Simulation summary

| Compound | Space group | System | Method | Remark | Substitution energy [eV] |
|---|---|---|---|---|---|
| LiPd2Sn | Fm-3m | Co substituting for Pd, 1 in 16 | PET-OMat-S (machine-learned potential) | - | 1.4 |
| willemite-II Si3N4 | - | substitutional sulfur impurity at the nitrogen site (S_N), 1 out of 16 | r2SCAN+D4 | doubtful: it includes the strain energy of another functional's geometry | 5.8 |
| WHfS2Te2 | P-6m2, no. 187 | substitutional bismuth impurity at the tellurium site (Bi_Te), 1 out of 8 | PET-MAD-S 1.6 (machine-learned potential) | doubtful: it includes the strain energy of another functional's geometry | 0.4 |
| Ga3AlAs4 | P3m1, no. 156 | substitutional mercury impurity at the aluminum site (Hg_Al), 1 out of 4 | MACE-MPA-0 (machine-learned potential) | - | 1.7 |
| HfMoC | P3m1, no. 156 | substitutional manganese impurity at the hafnium site (Mn_Hf), 1 out of 9 | SevenNet-0 (machine-learned potential) | - | 2.0 |
| Ta3Fe | Fm-3m, no. 225 | substitutional vanadium impurity at the tantalum site (next to 4 Fe and 4 Ta), 1 out of 24 | PBE+rVV10L | doubtful: it includes the strain energy of another functional's geometry | 0.2 |
| A15 Nb3Ga | Pm-3n | Si substituting for Ga, 1 in 8 | rev-vdW-DF2 | doubtful: it includes the strain energy of another functional's geometry | -0.6 |
| Mg3Zn5O8 | Pm, no. 6 | substitutional nitrogen impurity at the oxygen site (N_O) (site 2 of 8), 1 out of 16 | SevenNet-0 (machine-learned potential) | - | 4.2 |
| CoNiCu2Al6 | P3m1, no. 156 | substitutional lithium impurity at the copper site (Li_Cu) (next to 8 Al and 3 Co), 1 out of 6 | PET-MAD-S 1.6 (machine-learned potential) | - | 0.9 |
| HfGeO4 | I41/a | F substituting for O, 1 in 16 | PBEsol | - | 1.5 |
| BaMg14Ga | Amm2, no. 38 | substitutional silver impurity at the magnesium site (Ag_Mg) (site 1 of 7), 1 out of 28 | LDA | - | -0.3 |
| GaAlAsSb | R3m | Te substituting for As, 1 in 7 | PBEsol | - | 0.8 |